First-principles data

a free-standing (100) film of 6 cation layers cut from antipolar orthorhombic (Pbca) HfO2 (indexed on a 10.0 × 5.2 × 5.0 Å cell, with 2 NH3 taken up on each face per 26 Å² cell) was studied in r2SCAN+rVV10 (remark: not checked against measurements; the bare film is only metastable), where its mean NH3 uptake energy per molecule, relative to the adsorbate-free film (negative if downhill) equals -1.488 eV.
Within r2SCAN+rVV10, the 6-cation-layer free-standing (001) slab of C2/m θ-Al2O3 (2×1, NH groups on 2 O sites per face per 34 Å² cell, cell for indices 11.8 × 2.9 × 5.6 Å) (remark: not checked against measurements) is found to have a total-energy change per substitution of NH for O on the bare film, with uptake of NH3 and release of H2O (negative when energetically favoured) of 0.658 eV.
a slab model of the orthorhombic Pca21 ZrO2 (010) surface (free-standing, 6 cation layers) (polar axis along c, 3 H2O adsorbed on each surface per 27 Å² cell) was studied in r2SCAN+rVV10 (remark: this method missed its lab check; the bare film is only metastable), where its mean H2O uptake energy per molecule, relative to the adsorbate-free film (negative if downhill) equals -1.469 eV.
a freestanding Hf0.5Zr0.5O2 membrane with (010) faces and 6 cation layers, derived from the antipolar orthorhombic Pbca polymorph (indices defined for lattice constants 10.0, 5.2, 5.1 Å, hafnium and zirconium occupying alternate planes, double-sided adsorption with 2 H2O per side in a 51 Å² cell) was studied in r2SCAN+rVV10 (remark: this method missed its lab check; the bare film is only metastable), where its mean H2O uptake energy per molecule, relative to the adsorbate-free film (negative if downhill) equals -2.408 eV.
a free-standing (10-10) film of 4 cation layers cut from hexagonal (P-3m1) La2O3 (indexed on a 3.9 × 3.9 × 6.1 Å cell, 2×1 cell, with 2 HF taken up on each face per 48 Å² cell) was studied in PBEsol on r2SCAN+rVV10 geometries (remark: not checked against measurements; the bare film is only metastable), where its mean HF uptake energy per molecule, relative to the adsorbate-free film (negative if downhill) equals -2.763 eV.
Within r2SCAN on r2SCAN+rVV10 geometries, an isolated AlN(0001) slab of 6 cation planes built from the P6_3mc wurtzite phase ((2×2) cell, OH⁻(ads) on the (+) face, H⁺(ads) on the (−) face, 3 of each per 33 Å²) (remark: not checked against measurements; the bare film is only metastable) is found to have a total-energy change per pair of compensating surface charges, relative to the bare film, with H2O consumed (negative if favored) of -5.521 eV.